According to hybrid DFT (HSE06), a carbon–carbon defect pair (C_{N}–C_{Si}) in beta-silicon nitride (charge 0, spin 1/2, on the N site with 3 Si at a mean 1.73 Å, about Cs symmetry, nucleus: N with 3 Si at 1.73 to 1.74 Å, 2.93 Å from the atom with the most spin, mean of 2 alike) has a principal ¹⁴N hyperfine value (smallest in size) of 1.02 MHz, a principal ¹⁴N hyperfine value (middle in size) of 1.06 MHz, a principal ¹⁴N hyperfine value (largest in size) of 3.25 MHz and a core-polarization part of the isotropic ¹⁴N hyperfine coupling of -0.53 MHz.